First-principles data

With harmonic transition-state theory on RPBE//rev-vdW-DF2, we obtain for the reaction CH3C(O)2CHC(CH3)O* → acac* + O* on Ru(0001) (acac: acetylacetonate) a base-10 logarithm of the forward reaction rate constant in s⁻¹ at 200 °C of 11.1, a base-10 logarithm of the forward reaction rate constant in s⁻¹ at 300 °C of 11.6, a base-10 logarithm of the forward reaction rate constant in s⁻¹ at 400 °C of 11.9 and a log₁₀(k_−1/s⁻¹), reverse step, per site with θ = 1 for each reacting adsorbate, T = 300 °C of 3.1. Calculations on the reaction NH* → H* + N* on Mo(110) precovered with 12.5 NH per nm² (1.12 nm² cell) with harmonic transition-state theory on rev-vdW-DF2 (remark: this method missed its lab check on clean surfaces' barriers; the layer rearranges into a higher form than its reference, and a lower one may exist) yield a base-10 logarithm of the forward reaction rate constant in s⁻¹ at 200 °C of 0.4, a base-10 logarithm of the forward reaction rate constant in s⁻¹ at 300 °C of 2.6 and a base-10 logarithm of the forward reaction rate constant in s⁻¹ at 400 °C of 4.3.